First-principles data

YLuTa2N4 (yttrium lutetium tantalum nitride) in P-3m1, SL with (m, n) = (3, 3)
functional: TM
theoretical energy gap: 0.0 eV

TiAu2 intermetallic in P6/mmm
functional: hybrid DFT (HSE06)
theoretical energy gap: 0.0 eV

Er2SbSe in R-3m
functional: DFT (PBEsol)
theoretical energy gap: 0.0 eV

RuCoCuGa intermetallic in P4mm
functional: vdW-DF-cx
theoretical energy gap: 0.0 eV

ZrGe in Pnma
functional: DFT (LDA)
theoretical energy gap: 0.0 eV
measured: band gap 0 eV (metallic, no gap)

HfSc2Cu intermetallic in P4/mmm
functional: DFT (r2SCAN)
theoretical energy gap: 0.0 eV

SbInO3 in R3c
functional: DFT (r2SCAN)
theoretical energy gap: 3.4 eV

Ba2Ag2BiSb in P-6m2, 1 + 1 superlattice
functional: PBEsol+D3(BJ)
theoretical energy gap: 0.0 eV

ScInNb2O8 (scandium indium niobium oxide) in P2, SL with (m, n) = (1, 1)
functional: hybrid DFT (HSE06)
theoretical energy gap: 3.9 eV

Cd2TaN3 in Cmc21
functional: DFT (r2SCAN)
theoretical energy gap: 1.5 eV

SnS (tin sulfide) in P2_1/m
functional: hybrid DFT (HSE06)
theoretical energy gap: 0.6 eV
measured: SnS (phase not stated): band gap 1.1 eV (indirect, bulk)

CuHg2GaSe2S2 in Cm, SL with (m, n) = (2, 2)
functional: optB88-vdW
theoretical energy gap: 0.0 eV

Y3PAs2 in I4/mmm
functional: hybrid DFT (HSE06)
theoretical energy gap: 0.0 eV

Ti2Ru3BiSb (titanium ruthenium bismuth antimonide) in R3m, SL with (m, n) = (1, 1)
functional: PBEsol0
theoretical energy gap: 1.7 eV

PbS2 in Pnnm
functional: DFT (r2SCAN)
theoretical energy gap: 0.8 eV

stannite Cu2CdGeS4
functional: DFT (r2SCAN)
theoretical energy gap: 0.8 eV
measured: Cu2CdGeS4 (orthorhombic, Pmn21): band gap 2.05 eV

MgZnO2 (magnesium zinc oxide) in P4/mmm, SL with (m, n) = (3, 3)
functional: hybrid DFT (HSE06)
theoretical energy gap: 3.6 eV
measured: Mg0.5Zn0.5O (alloy): band gap 4.5 eV (film)

Y2CSe in R3m
functional: hybrid DFT (HSE06)
theoretical energy gap: 1.0 eV

Sr2CeZrN4 (strontium cerium zirconium nitride) in P2/m, SL with (m, n) = (1, 1)
functional: SCAN+rVV10
theoretical energy gap: 0.7 eV

Nb6GeSb in Pm-3, SL with (m, n) = (1, 1)
functional: PBEsol+SOC
theoretical energy gap: 0.0 eV

CVMo in P3m1, 3 + 3 superlattice
functional: rev-vdW-DF2
theoretical energy gap: 0.0 eV
measured: CVMo (hexagonal): band gap 0 eV (a metal, no gap)

Cs2BiSbTe4 in Pm, SL with (m, n) = (2, 2)
functional: hybrid DFT (HSE06)
theoretical energy gap: 1.2 eV

RhAl2Cu2 intermetallic in P4/m, SL with (m, n) = (1, 1)
functional: LDA+SOC
theoretical energy gap: 0.0 eV

NbIrSi (niobium iridium silicide) in Pnma
functional: hybrid DFT (HSE06)
theoretical energy gap: 0.0 eV

half-Heusler TmPtSb
functional: hybrid DFT (HSE06)
remark: doubtful: the run may have ended in a false, metastable or unconverged electronic or spin state
theoretical energy gap: 0.0 eV

LaYMgGa intermetallic in P4mm
functional: hybrid DFT (HSE06)
theoretical energy gap: 0.0 eV

ZrRhPdAg in Pmmm
functional: SCAN
theoretical energy gap: 0.0 eV

Cu2AlInBr8 (copper aluminum indium bromide) in C2, SL with (m, n) = (2, 2)
functional: hybrid DFT (HSE06)
theoretical energy gap: 3.1 eV

DyCuOTe in P4/nmm
functional: hybrid DFT (HSE06)
remark: doubtful
theoretical energy gap: 2.0 eV

cubic BaSnO3 in Pm-3m
functional: r2SCAN-L
theoretical energy gap: 1.2 eV
measured: band gap 3.2 eV (perovskite)

MoPt3 intermetallic in Pm-3m
functional: rev-vdW-DF2
theoretical energy gap: 0.0 eV

Zr4MnFe3 intermetallic in P4/mmm
functional: HISS
theoretical energy gap: 0.0 eV